DFT results

formula	system	functional	remark	highest stable charge [e]	lowest stable charge [e]
aluminum nitride	Pt_i	HSE	a lower state may be missing; a further charge may be stable; this method missed its lab check	4	-2